B1 Co1 [Pnma], +2% uniaxial strain parallel to [100] | DFT-PBE (remark: doubtful) | density of electronic states g(E) within roughly 0.2 eV on either side of the Fermi level 0.231 states/eV per atom
pyrite IrO2, (111)-plane biaxial strain: +1% | DFT-PBEsol | elastic strain energy 3.622 meV/atom | mean biaxial stress (tension positive) 5.838 GPa
Nb1 O4 Sc1 [I-4m2] | DFT (r2SCAN) | lattice constant a 3.937 angstrom | length of lattice vector c 10.22 angstrom | crystal density 4.230 g/cm³ | mean nearest-neighbour distance 1.992 angstrom
O1 Sn1 [Cmc21], at a pressure of 2 GPa | PBE+D3(BJ) | electron band mass 0.23 m_0
ordered WS1.5Te0.5 [P3m1], -2.4% uniaxial strain parallel to [1-100] | hybrid DFT (HSE06) | computed smallest valence-to-conduction band gap at the same k-point 1.749 eV
N2 Si1 Zn1 [P3m1], -1.6% uniaxial strain parallel to [1-100] | DFT (r2SCAN) | computed band-gap energy 1.12 eV
S1 Se1 W1, 2D form, -0.8% in-plane biaxial strain | DFT (r2SCAN) (remark: doubtful) | ionization energy 5.99 eV
cubic Laves phase ScAl2, at a pressure of 10 GPa | PET-OMAD-S (machine-learned potential) | lowest zone-centre optic mode frequency (negative when imaginary) 162.5 cm-1